First-principles data

A Rh_Zr center in monoclinic zirconium(IV) oxide (P21/c) (total spin moment of 1 μB in the 0 charge state and 0 μB in the -1 charge state) was studied in DD-r2SCAN (remark: the host also self-traps holes; from an extrapolated curve; such barriers missed their lab check, and real ones can be far lower), where its classical capture barrier from the configuration-coordinate curves (hole capture at charge -1) equals 0.74 eV.
Within DD-r2SCAN, N on Si's site in beta-Si3N4 (P63/m) (net spin 1 μB at charge +2 and 0 μB at charge +1) (remark: a lower electronic state was found; one vibration describes it poorly; such barriers missed their lab check, and real ones can be far lower) is found to have a classical capture barrier from the configuration-coordinate curves (hole capture at charge +1) of 0.38 eV.
Within DFT (r2SCAN), Ag on Ge's site in diamond-cubic Ge (Fd-3m) (net spin 1 μB at charge 0 and 2 μB at charge -1) (remark: the spin is unsure; the carrier changes its orbital on the way; depends on the cell's size; from an extrapolated curve; such barriers missed their lab check, and real ones can be far lower) is found to have a classical capture barrier from the configuration-coordinate curves (hole capture at charge -1) of 0.24 eV.
Within HISS, a Se_O center in monoclinic hafnium(IV) oxide (O site surrounded by 4 Hf atoms averaging 2.20 Å away, m_tot(q = +5) = 1 μB, m_tot(q = +4) = 0 μB) (remark: it has rearranged away from the named sites; one charge is never the lowest (negative U); an unsure charge correction; the host also self-traps holes; such barriers missed their lab check, and real ones can be far lower) is found to have a classical capture barrier from the configuration-coordinate curves (hole capture at charge +4) of 0.09 eV and a Marcus capture barrier (hole capture at charge +4) of 0.09 eV.
Within HISS, a V_Si center in 3C-carborundum (total magnetic moment 0 μB for q = 0 and 1 μB for q = -1, metastable configuration at q = -1) (remark: the spin is unsure; may be a broken-symmetry spin state; such barriers missed their lab check, and real ones can be far lower) is found to have a classical capture barrier from the configuration-coordinate curves (electron capture at charge 0) of 0.21 eV, a Marcus capture barrier (electron capture at charge 0) of 0.06 eV, a classical capture barrier from the configuration-coordinate curves (hole capture at charge -1) of 1.86 eV and a Marcus capture barrier (hole capture at charge -1) of 2.06 eV.
Within HISS, a vacancy of Ga next to interstitial H in InGaZnO4 (P2/m) (with its cations ordered, net spin 1 μB at charge -1 and 0 μB at charge -2) (remark: one charge is never the lowest (negative U); from an extrapolated curve; such barriers missed their lab check, and real ones can be far lower) is found to have a classical capture barrier from the configuration-coordinate curves (hole capture at charge -2) of 0.17 eV.
A Cd_Si center in quartz (silicon(IV) oxide) (P3221) (total magnetic moment 4 μB for q = +2 and 3 μB for q = +1, metastable configuration at q = +1) was studied in DFT (r2SCAN) (remark: the same atoms are lower as another defect; the spin is unsure; one charge would lose its carrier to a band; such barriers missed their lab check, and real ones can be far lower), where its classical capture barrier from the configuration-coordinate curves (hole capture at charge +1) equals 0.64 eV.
The Sc_Ga–V_Ga center in hexagonal gallium mononitride (total spin moment of 2 μB in the +1 charge state and 3 μB in the 0 charge state) was studied in DFT (r2SCAN) (remark: may be a broken-symmetry spin state; the spin is unsure; the pair isn't bound at some charges; one charge would lose its carrier to a band; such barriers missed their lab check, and real ones can be far lower), where its classical capture barrier from the configuration-coordinate curves (hole capture at charge 0) equals 0.11 eV and its Marcus capture barrier (hole capture at charge 0) equals 0.11 eV.
A Pt_Ga center in beta-gallium sesquioxide (Ga site surrounded by 6 O atoms averaging 2.00 Å away, m_tot(q = 0) = 1 μB, m_tot(q = -1) = 0 μB) was studied in DFT (r2SCAN) (remark: one charge would lose its carrier to a band; the host also self-traps holes; such barriers missed their lab check, and real ones can be far lower), where its classical capture barrier from the configuration-coordinate curves (hole capture at charge -1) equals 0.97 eV.
Se on Si's site next to interstitial O in diamond cubic Si (Fd-3m) (net spin 1 μB at charge +1 and 0 μB at charge 0) was studied in hybrid DFT (HSE06) (remark: from an extrapolated curve; such barriers missed their lab check, and real ones can be far lower), where its classical capture barrier from the configuration-coordinate curves (electron capture at charge +1) equals 0.47 eV.